Calculated properties

Compound	Space group	System	Method	Remark	Result	lab value
zinc-blende BeS	F-43m	-1.5% biaxial strain in the (111) plane	optPBE-vdW	-	volume 14.3 Å³ per atom	-
Cd2InSbO6	R3	+0.75% uniaxial strain along [0001]	HSE	-	calculated band gap 2.37 eV	-
AlNbC2	P4/mmm	-	MACE-MPA-0 (machine-learned potential)	-	shear modulus (Hill average) 95.50 GPa; Young's modulus (Hill average) 250.3 GPa; elastic constant C11 371.1 GPa; elastic constant C12 161.2 GPa; elastic constant C13 135.4 GPa; elastic constant C33 374.4 GPa	-
Cu2B2S3Se	Pc	+3% uniaxial strain along [100], other dimensions held	r²SCAN	-	onset of strong absorption (10 per μm) 2.963 eV; reflectance at 589 nm 26.98 %; refractive index at 589 nm 3.161; extinction coefficient at 589 nm 0.001; refractive index at 193 nm 2.760; extinction coefficient at 193 nm 1.316	-
Pt6In2SnSb	P-6m2	-	HSE	-	density of states within about 0.2 eV of the Fermi level 0.318 states/eV per atom	-
SnPtS3Te	P3m1	-	rev-vdW-DF2	-	elastic constant C33 30.67 GPa; elastic constant C44 8.02 GPa; Poisson's ratio (Hill average) 0.308	-
InAlPSb	Pmc21	-	r²SCAN	-	longitudinal speed of sound in a polycrystal 4.843 km/s; transverse speed of sound in a polycrystal 2.707 km/s; elastic Debye temperature 298.6 K	-
C2N2S	Pbca	-	r²SCAN+D3(BJ)	-	mean electron effective mass 1.61 electron masses	-
Cs3LiPd2H4	Amm2	-	HSE	-	calculated smallest direct gap 1.253 eV	-
Au3PS4	P-43m	-	GGA-PBEsol	without LO-TO splitting	highest zone-center phonon frequency 405 cm⁻¹	-
CaLu2ZrO6	R3	-	r²SCAN	doubtful	hole mass (harmonic mean over directions) 3.436 m_e	-
Zn4AlGaO7	P63/mmc	+3% biaxial strain in the (0001) plane, other dimensions held	r²SCAN	-	calculated smallest direct gap 1.659 eV	-
SrCa3MgIn3	R-3m	R-3m order with 25% unlike pairs	HSE	doubtful: it includes the strain energy of another functional's geometry	formation energy -0.39 eV per atom	-
NaInS2	R-3m	-	GW (G0W0@PBE)	-	calculated band gap 2.93 eV	band gap 2.3 eV
Ba2TiSnO6	Fm-3m	-0.75% biaxial strain in the (001) plane	AM05	-	energy relative to the unstrained cell 1.564 meV/atom; mean in-plane stress, positive in tension -2.538 GPa	-
NbVN	P4/nmm	-	MACE-MPA-0 (machine-learned potential)	-	volume 11.8 Å³ per atom	-
MgSe (magnesium selenide)	R-3m	-	LAK	-	hole mass (harmonic mean over directions) 0.940 m_e	-
MgAgCd2Te4	Ama2	-	PET-MAD-S 1.6 (machine-learned potential)	-	formation energy -0.53 eV per atom	-
MgCdBe2Se4	P3m1	-	WC	-	mean electron effective mass 0.17 electron masses	-
Ca4CdPb2	R-3m	-	N12	-	calculated band gap 0.00 eV	-
La2AsBi	Imma	-	PET-OMAD-S (machine-learned potential)	-	shear modulus (Hill average) 14.50 GPa; Young's modulus (Hill average) 39.76 GPa; highest zone-centre vibration of the computed cell 138.4 cm⁻¹; energy relative to the R-3m order 31.44 meV/atom; Poisson's ratio (Hill average) 0.371; longitudinal speed of sound in a polycrystal 3.132 km/s	-
TiMn2Pt	P4/mmm	spins up-down-up-down	vdW-DF-cx	-	net magnetic moment 0.00 μB per atom	-
CoAl2SeO8	Cmmm	on the lattice of CoAl2TeO8	r²SCAN	-	net magnetic moment 0.08 μB per atom	-
tetragonal rutile stannic oxide	-	+3% biaxial strain in the (100) plane, other dimensions held	HSE	-	mean distance to the nearest neighbour 2.101 Å; shortest distance from Sn to its first shell of neighbours 2.101 Å; longest distance from Sn to its first shell of neighbours 2.102 Å	-
CsMg2Cd2As3	P-4m2	-	PET-MAD-S 1.6+D3(BJ) (machine-learned potential)	-	lowest optical phonon at the zone centre (negative if imaginary) 48.51 cm⁻¹	-
Zr2HfTaC2N2	C2/m	on the lattice of Ti2HfTaC2N2	GGA-PBEsol	-	density of states within about 0.4 eV of the Fermi level 0.257 states/eV per atom	-
K2In	P6/mmm	-	PET-OMAD-S (machine-learned potential)	-	bulk modulus 10 GPa	-
TiPt2S2Se4	Cm	-	M06-SX	-	calculated smallest direct gap 1.428 eV	-
KMgIrCl6	P312	on the lattice of RbMgIrCl6	LDA+SOC	-	calculated smallest direct gap 1.958 eV	-
L12 MnPt3	Pm-3m	spins up-up-down-down	AM05	-	calculated band gap 0.00 eV	-
Mo12IrRh3	Fm-3	-	rMS-RPBEl	-	density of states within about 0.4 eV of the Fermi level 1.129 states/eV per atom	-
Sr2B2SiO7	P-421m	-	HSE	-	calculated band gap 6.95 eV	-